Within r2SCAN+rVV10, P63mc AlN(11-20) on R-3m KHoS2(10-14) is found to have a work of separation per unit area of 0.88 J/m2, a minimum interfacial distance of 2.32 angstrom and a dipole-induced potential shift at the interface of 0.84 eV.
a cubic PtAl (100)/monoclinic ZnWO4 (010) junction was studied in r2SCAN+rVV10 (remark: this method failed a lab check: work of separation), where its work of separation per unit area equals 1.39 J/m2.
Within r2SCAN+rVV10 with HSE06 band edges, perovskite YScO3 (100) contacted by CsCl-type NdZn (100) (remark: this method failed a lab check: a barrier's change between two metals on one substrate; 4f levels left out) is found to have an n-type Schottky barrier of 1.56 eV and a p-type Schottky barrier of 4.74 eV.
a bcc Nb (110)/monoclinic ScTaO4 (010) junction was studied in r2SCAN+rVV10, where its minimum interfacial distance equals 2.19 angstrom and its dipole-induced potential shift at the interface equals 0.97 eV.
interfacial As-site Te in the In0.5Al0.5As/In0.5Ga0.5As(001) heterostructure (impurity sheet density 1.44×10¹⁴ cm⁻²) was studied in r2SCAN, where its dopant energy on the As sublattice deep inside In0.5Ga0.5As, relative to the primary interface site equals -0.08 eV, its energy change on moving the impurity from the main interface site to the As site in the 7th atomic layer of In0.5Ga0.5As equals -0.07 eV, its energy to move the dopant from the main interface site to the As site in the third atomic layer of In0.5Ga0.5As equals 0.00 eV, its energy with respect to the main interfacial site when replacing arsenic in the first atomic layer of In0.5Ga0.5As equals 0.09 eV, its site energy when replacing arsenic in the second atomic layer of In0.5Al0.5As, with the main interface site taken as zero equals 0.20 eV and its dopant energy on the As sublattice deep inside In0.5Al0.5As, relative to the primary interface site equals 0.26 eV.
a hexagonal Ru2B3 (10-10)/cubic NdSe (100) junction was studied in r2SCAN+rVV10, where its work of separation per unit area equals 2.30 J/m2, its minimum interfacial distance equals 2.55 angstrom and its contact potential difference Φ(Ru2B3) − Φ(NdSe) equals 2.47 eV.
Pnma NiSi(111) on R-3m KPrS2(10-14) was studied in r2SCAN+rVV10 with HSE06 band edges (remark: this method failed a lab check: a barrier's change between two metals on one substrate; 4f levels left out), where its n-type Schottky barrier equals 1.01 eV and its p-type Schottky barrier equals 2.07 eV.
cubic AgSbF6 (110) grown on orthorhombic ScAlN2 (110) [wurtzite (10-10)] was studied in r2SCAN+rVV10 with HSE06 band edges, where its valence band offset of AgSbF6 with respect to ScAlN2 equals -1.69 eV and its conduction band offset of AgSbF6 with respect to ScAlN2 equals -2.57 eV.
the 4H-SiC (000-1)/Ti2Ga interface was studied in r2SCAN with HSE06 band edges (remark: this method failed its lab check), where its n-type Schottky barrier equals 0.65 eV and its p-type Schottky barrier equals 2.48 eV.
Within r2SCAN, Te in place of Si at the interface of Sc3Si5(11-20) on Si(001) (1.12×10¹⁴ per cm²) (remark: a lone dopant may differ; an idealized interface; this method failed its lab check) is found to have an energy to move the dopant from the main interface site to the Si site in the third atomic layer of Sc3Si5 of 0.00 eV, a relative energy E_rel at the silicon site in the 4th atomic plane of Sc3Si5 (main interface site as reference) of 0.42 eV and a dopant energy on the Si sublattice deep inside Sc3Si5, relative to the primary interface site of 0.41 eV.
amorphous Al2O3 with a largely disordered NiTi metal gate, with 4.5 interfacial O atoms per nm² was studied in r2SCAN (remark: a learned potential made the glass), where its Φm,vac (separated metal slab) equals 3.850 eV.
Within r2SCAN+rVV10, the Au (001)–CaTiO3 (100) interface is found to have an interfacial distance of 2.11 angstrom.
Sc3In on Si(111) was studied in r2SCAN with HSE06 band edges (remark: this method failed its lab check), where its n-type Schottky barrier equals 0.25 eV and its p-type Schottky barrier equals 0.87 eV.
tetragonal AgInS2 (110) grown on tetragonal ZnSiAs2 (110) was studied in r2SCAN+rVV10 (remark: not checked against measurements), where its valence band offset of AgInS2 with respect to ZnSiAs2 equals -0.62 eV and its conduction band offset of AgInS2 with respect to ZnSiAs2 equals -1.16 eV.
Within r2SCAN with HSE06 band edges, the 4H-SiC (0001)/HfAl3 interface (remark: this method failed its lab check) is found to have an n-type Schottky barrier of 1.04 eV and a p-type Schottky barrier of 2.10 eV.
AlxGa1−xN (x = 0.375)/GaN, strained to ZnO (0001) was studied in HSE06 + SOC, where its conduction band offset of GaN with respect to Al0.375Ga0.625N equals -0.419 eV, its computed bandgap of Al0.375Ga0.625N equals 3.634 eV and its computed bandgap of GaN equals 3.036 eV.
Within r2SCAN+rVV10, an orthorhombic PdSi (011)/tetragonal BaMoO4 (101) junction (remark: this method failed a lab check: work of separation) is found to have a work of separation per unit area of 0.73 J/m2.
Within r2SCAN, the AlN (000-1)/Ag interface is found to have a γ_int of 2.26 J/m2.
Ti3Pd5 on ZnO(10-10) was studied in r2SCAN, where its γ_int equals -1.92 J/m2.
Within r2SCAN+rVV10, a cubic TaC (100)/SiC (110) [F-43m] junction (remark: this method failed a lab check: work of separation) is found to have a work of separation per unit area of 2.11 J/m2.
tetragonal ZnSnP2 (100) contacted by tetragonal Sr2Nb5O9 (001) was studied in r2SCAN+rVV10 with HSE06 band edges (remark: this method failed a lab check: a barrier's change between two metals on one substrate), where its n-type Schottky barrier equals 0.92 eV and its p-type Schottky barrier equals 0.79 eV.
Within r2SCAN+rVV10, a cubic VN (100)/zircon-type CaCrO4 (101) junction is found to have a minimum interfacial distance of 1.95 angstrom and a dipole-induced potential shift at the interface of 0.18 eV.
the 6H-SiC (0001)/VN interface was studied in r2SCAN with HSE06 band edges (remark: this method failed its lab check), where its n-type Schottky barrier equals 1.54 eV and its p-type Schottky barrier equals 1.37 eV.
cubic AgCl (100) grown on cubic GeTe (100) was studied in r2SCAN+rVV10 with HSE06 band edges, where its valence band offset of AgCl with respect to GeTe equals -1.64 eV and its conduction band offset of AgCl with respect to GeTe equals 0.43 eV.
Within r2SCAN+rVV10, I4/mmm ZrAl3(001) on F-43m BN(100) (remark: this method failed a lab check: work of separation) is found to have a work of separation per unit area of 3.31 J/m2.
the Si (001)/Rh2Si interface, with segregated As was studied in r2SCAN with HSE06 band edges (remark: this method failed its lab check), where its n-type Schottky barrier equals 0.43 eV and its p-type Schottky barrier equals 0.69 eV.
Within r2SCAN with HSE06 band edges, In3Ru on amorphous SiO2 (remark: a learned potential made the glass; doubtful) is found to have a p-type Schottky barrier of 5.156 eV.
V3Si on GaAs(001) was studied in r2SCAN, where its γ_int equals 0.60 J/m2.
Within a dielectric-dependent hybrid + SOC, BaSnxTi1−xO3 (x = 0.75)/BaxPb1−xSnO3 (x = 0.5), strained to KTa0.75Nb0.25O3 (001) is found to have a valence band offset of BaSn0.75Ti0.25O3 with respect to Ba0.5Pb0.5SnO3 of -0.618 eV, a computed bandgap of BaSn0.75Ti0.25O3 of 4.732 eV and a computed bandgap of Ba0.5Pb0.5SnO3 of 3.158 eV.
Within dielectric-dependent PBE0, amorphous Si1O1.22N0.52 on Si (remark: a learned potential made the glass; this method failed its lab check) is found to have a computed energy gap of the insulator of 6.575 eV.
eulytite-type Bi4Ge3O12 (100) contacted by body-centered tetragonal In (001) was studied in r2SCAN+rVV10 with HSE06 band edges (remark: this method failed a lab check: a barrier's change between two metals on one substrate), where its p-type Schottky barrier equals 3.07 eV.
P-3m1 Sb2Te(0001) on Pm-3m SrTiO3(110) was studied in r2SCAN+rVV10, where its minimum interfacial distance equals 3.11 angstrom and its dipole-induced potential shift at the interface equals 0.16 eV.